* Si(111), with one H on each top Si atom, band of the umbrella of CH3 bonded to Si (3 modes per cell) at the reacting site after the step Si-H* + SiMe3(NMe2) → Si-SiMe3* + HNMe2, 1.2 nm² cell: r2SCAN+rVV10 (remark: not checked against measurements; this method's intensities are noisy on Si and Ge, and weak ones by twofold or more; the product may have lower forms) infrared intensity (per cell, field normal to the surface) 2.8 km/mol
* gas-phase dissociative electron attachment e⁻ + GaMe2(acac) → GaMe2⁻ + acac, acac: acetylacetonato: PBE0-D3(BJ)//ωB97X-D3(BJ) (remark: not checked against measurements) thermochemical threshold energy at 0 K 3.69 eV